Simulation summary

We ran DFT-r2SCAN on intermetallic Ni₃Zn₂Ga (P-3m1, No. 164) and found that its absorption cross section per unit volume of a small sphere in water from 400 to 700 nm is 28 μm²/μm³ and its absorption cross section per unit volume of a small sphere in water from 700 to 1350 nm is 6.7 μm²/μm³.
When the niobium vanadium arsenide NbVAs (Pnma, No. 62) is calculated with DFT-r2SCAN, the absorption cross section per unit volume of a small sphere in water from 400 to 700 nm is 13 μm²/μm³ and the absorption cross section per unit volume of a small sphere in water from 700 to 1350 nm is 4.5 μm²/μm³.
We ran DFT-r2SCAN on intermetallic La₁₂Ni₆Ag (Im-3, No. 204) and found that its absorption cross section per unit volume of a small sphere in water from 400 to 700 nm is 19 μm²/μm³ and its absorption cross section per unit volume of a small sphere in water from 700 to 1350 nm is 4.4 μm²/μm³.
We ran DFT-r2SCAN on intermetallic MgAl₂ (P6₃/mmc, No. 194) and found that its absorption cross section per unit volume of a small sphere in water from 400 to 700 nm is 5.0 μm²/μm³ and its absorption cross section per unit volume of a small sphere in water from 700 to 1350 nm is 1.2 μm²/μm³.
When Ti3NbGa2C2 (P3m1) is calculated with DFT-r2SCAN, the absorption cross section per unit volume of a small sphere in water from 400 to 700 nm is 12 μm²/μm³ and the absorption cross section per unit volume of a small sphere in water from 700 to 1350 nm is 5.0 μm²/μm³.
When Ti₇SiN₈ (Fm-3m, No. 225) is calculated with DFT-r2SCAN, the absorption cross section per unit volume of a small sphere in water from 400 to 700 nm is 43 μm²/μm³ and the absorption cross section per unit volume of a small sphere in water from 700 to 1350 nm is 3.7 μm²/μm³.
We ran DFT-r2SCAN on intermetallic Rh₂CrGa (Fm-3m, No. 225) and found that its absorption cross section per unit volume of a small sphere in water from 400 to 700 nm is 13 μm²/μm³ and its absorption cross section per unit volume of a small sphere in water from 700 to 1350 nm is 3.0 μm²/μm³.
When Tm2Te5 (Cmcm) is calculated with r2SCAN+rVV10, the absorption cross section per unit volume of a small sphere in water from 400 to 700 nm is 20 μm²/μm³ and the absorption cross section per unit volume of a small sphere in water from 700 to 1350 nm is 3.1 μm²/μm³.